| Crystal | Space group | System | Functional | Result |
|---|---|---|---|---|
| CaMgIn | P4/nmm | at 3 GPa | LDA | volume 24.6 Å^3/atom |
| CsTiO6Cl | P312, trigonal | - | r2SCAN+D3(BJ)-ATM | calculated band gap 1.73 eV |